Within PBE+D3(BJ), Sb2SeSTe (P2/m, #10) is found to have a computed widest gap near the Fermi level of 0.410 eV and a computed gap between filled and empty levels of 0.410 eV.
A two-dimensional crystal of InGa$_{2}$Se$_{2}$S (Cm) (number of layers: 2) was studied in GGA-PBE, where its mean electron effective mass equals 0.17 m_e.
Substitutional gold on the palladium site in ThPd (Pnma) (on 1 of 16 sublattice sites) was studied in r²SCAN, where its density of states within about 0.4 eV of the Fermi level equals 0.831 states/eV per atom.
ScTa$_{2}$NbRe$_{2}$ (Cm) was studied in GGA-PBE, where its density of states within about 0.4 eV of the Fermi level equals 0.507 states/eV per atom and its energy of mixing from ScNb3Re2 and ScTa3Re2 in the Cm structure equals 7.040 meV/atom.
A two-dimensional crystal of orthorhombic GeSe (thickness 1 layer) was studied in DFT-LDA (remark: doubtful), where its cleavage energy equals 0.41 J/m2.
Within GGA-PBE, the (110) surface of L10 CoPt (P4/mmm) (3.8 Å film) is found to have a density of states within about 0.2 eV of the Fermi level of 1.412 states/eV per atom, a spin polarisation near the Fermi level of -72.74 % and a largest spin moment on one atom of 2.097 μB.
Hf$_{2}$Sn$_{2}$S$_{5}$Se$_{2}$Te (P1) was studied in GGA-PBE, where its formation energy equals -0.82 eV/atom.
Substitutional antimony on the tin site in VSnS$_{4}$ (P2/m) (on 1 of 4 sublattice sites) was studied in r²SCAN (remark: not the ground state; doubtful: it includes the strain energy of another functional's geometry), where its substitution energy equals 0.26 eV.
Within r²SCAN, the (001) surface of Si (C2/m) (slab thickness 17.4 Å, H-passivated) is found to have an electron affinity of 4.02 eV.
The (111) surface of cubic Rb$_{2}$S (13.6 Å thick) was studied in GGA-PBE, where its ionization energy equals 2.88 eV.
The (001) surface of B1 ZrN (6.8 Å thick) was studied in r²SCAN, where its density of states within about 0.2 eV of the Fermi level equals 0.296 states/eV per atom.
ScGa$_{2}$AlO$_{6}$ (Cm) was studied in DFT-LDA, where its mean distance from Ga to its 4 nearest neighbours equals 1.833 Å.
SnP$_{3}$ (R$\bar{3}$m) was studied in GGA-PBEsol, where its lattice constant a equals 7.384 Å and its lattice constant c equals 10.27 Å. In the lab, SnP3 (R-3m) shows a = 7.378, c = 10.512 Å (SnP3 type, hexagonal axes).
Within optB88-vdW, I substituting for Se in Cd2SSe (R-3m) (1 in 7) is found to have a density of states within about 0.4 eV of the Fermi level of 0.078 states/eV per atom.
Within r²SCAN, the (110) surface of ordered Zn$_{0.5}$Cd$_{0.5}$O (P4/mmm) (9.2 Å thick) is found to have an electron affinity of 4.38 eV.
Within BLYP, Hf2Ni2Sn (P4/mbm) is found to have a computed band gap of 0.00 eV.
NbSi3C4 (P3m1) was studied in GGA-PBEsol, where its lattice constant a equals 3.127 Å, its lattice constant c equals 10.61 Å, its density equals 4.163 g/cm³, its mean distance to the nearest neighbour equals 1.916 Å and its shortest distance between two atoms equals 1.890 Å.
A neutral Bi vacancy in BiSc2InN4 (P4/mmm) (32-atom cell, from the pure elements) was studied in GGA-PBE (remark: doubtful: it includes the strain energy of another functional's geometry), where its formation energy equals -0.83 eV.
The (100) surface of TiW$_{2}$ (C2/m) (7.8 Å thick) was studied in r²SCAN+SOC, where its work function equals 3.72 eV.
Within PBEsol+D3(BJ), substitutional selenium on the chlorine site in LiCl (Immm) (1-in-27 doping, with +1.5% equibiaxial strain parallel to (110)) is found to have a net spin moment of the cell of 1 μB and a largest spin moment on one atom of 0.455 μB.
Within GGA-PBE, the (0001) surface of LiAg$_{2}$ (P$\bar{3}$m1) (13.6 Å thick) is found to have a density of states within about 0.2 eV of the Fermi level of 0.299 states/eV per atom.
Within PW91, Sn$_{3}$CdSeTe$_{3}$ (Pmmm) is found to have a density of states within about 0.4 eV of the Fermi level of 0.180 states/eV per atom.
Within r²SCAN, substitutional phosphorus on the sulfur site in CsCrS$_{2}$ (R$\bar{3}$m) (on 1 of 14 sublattice sites) is found to have a computed widest gap near the Fermi level of 0.751 eV and a computed gap between filled and empty levels of 0.715 eV.
Within r²SCAN+rVV10, FeB-type TiSi (Pnma) is found to have a density of states within about 0.2 eV of the Fermi level of 0.275 states/eV per atom.
In$_{2}$Ga$_{2}$SbP$_{3}$ (Cmm2) was studied in DFT-LDA, where its shear modulus (Hill average) equals 35.49 GPa, its Young's modulus (Hill average) equals 90.92 GPa, its highest zone-centre vibration of the computed cell equals 326.8 cm⁻¹, its energy of mixing from In4SbP3 and Ga4SbP3 in the P-43m structure equals 20.87 meV/atom, its Poisson's ratio (Hill average) equals 0.281 and its Vickers hardness (empirical estimate) equals 5.359 GPa.
A neutral niobium monovacancy (site 1 of 2) in CaZrNb$_{2}$O$_{8}$ (C2) (simulation box of 24 atoms) was studied in GGA-PBEsol, where its net spin moment of the cell equals 5 μB and its largest spin moment on one atom equals 0.852 μB.
Ga substituting for Cd in wurtzite CdTe (P63mc) (25% Ga) was studied in GGA-PBE, where its computed gap between filled and empty levels equals 0.000 eV.
The (110) surface of SrPdCdGa2 (P4/nmm) (8.8 Å film) was studied in GGA-PBEsol (remark: doubtful), where its density of states within about 0.2 eV of the Fermi level equals 0.446 states/eV per atom.
The (110) surface of ScNbSi$_{4}$ (F222) (6.4 Å thick) was studied in GGA-PBEsol, where its mean distance to the nearest neighbour equals 2.472 Å, its distance between the film's outermost nuclei equals 5.575 Å and its shortest distance between two atoms equals 2.350 Å.
The (100) surface of anhydrite (CaSO4) (Cmcm) (7.0 Å film) was studied in DFT-LDA, where its ionization energy equals 7.78 eV.
Within r²SCAN, WGeSi (Amm2) is found to have a density of states within about 0.4 eV of the Fermi level of 0.157 states/eV per atom.
SnGeS4 (P-3m1) was studied in rev-vdW-DF2, where its lattice constant a equals 3.563 Å and its lattice constant c equals 11.65 Å.